First-principles data

Crystal & Symmetry & Case & Theory & Result \\
\hline
Sn6V6Gd & P6/mmm, hexagonal & substitutional Bi on the Sn site (6-fold site), substituted fraction x = 1/18 & PBEsol & cell parameter a 5.452 Å; c-axis lattice parameter 9.149 Å; average distance from the dopant site to its 6 nearest neighbors 2.792 Å; relative change in volume per atom 0.414 % \\
In5La3 & Cmcm, orthorhombic & - & r2SCAN & cell parameter a 10.44 Å; unit cell dimension b 8.492 Å; c-axis lattice parameter 10.68 Å \\
AgMg7Si4 & Cm, monoclinic & middle dopant–dopant configuration & r2SCAN & cell parameter a 13.94 Å; unit cell dimension b 8.277 Å; c-axis lattice parameter 10.54 Å; minimum distance between the two silver atoms 2.969 Å \\
PbMgKCs & P21/m, monoclinic & substitutional Rb on the Cs site, 25% Rb-doped & HSE06 & cell parameter a 7.181 Å; unit cell dimension b 6.708 Å; c-axis lattice parameter 7.641 Å; average distance from the dopant site to its 15 nearest neighbors 4.269 Å; relative change in volume per atom -1.150 % \\
silica & I-42d, tetragonal & substitutional Cd on the Si site, substituted fraction x = 1/16 & r2SCAN & cell parameter a 5.006 Å; c-axis lattice parameter 7.338 Å; average distance from the dopant site to its 4 nearest neighbors 2.074 Å; relative change in volume per atom 2.686 % \\
Al2GaCr & I4/mmm, tetragonal & substitutional Fe on the Cr site, substituted fraction x = 1/8 & r2SCAN & cell parameter a 3.792 Å; c-axis lattice parameter 8.074 Å; average distance from the dopant site to its 12 nearest neighbors 2.739 Å; relative change in volume per atom -0.784 % \\
InAgAuPd & I-4m2, tetragonal & substitutional Pt on the Pd site, substituted fraction x = 1/8 & r2SCAN & cell parameter a 4.224 Å; c-axis lattice parameter 7.800 Å; average distance from the dopant site to its 12 nearest neighbors 2.914 Å; relative change in volume per atom 0.023 % \\
SnAg5 & R32, rhombohedral & substitutional Pb on the Ag site (next to 10 Ag and 2 Sn), substituted fraction x = 1/20 & r2SCAN & cell parameter a 5.176 Å; c-axis lattice parameter 14.56 Å; average distance from the dopant site to its 12 nearest neighbors 3.069 Å; relative change in volume per atom 3.144 % \\